Simulation summary

Task: estimate the r2SCAN+SOC result for Ta (space group Cccm).
Answer: average DOS within approximately ±0.2 eV of the Fermi level 0.805 states/eV per atom

Task: estimate the HSE12s result for AuCu3-type GdSn3 (remark: not the ground state).
Answer: average DOS within approximately ±0.2 eV of the Fermi level 0.427 states/eV per atom and maximum spin magnetic moment on a single atom 7.133 Bohr magnetons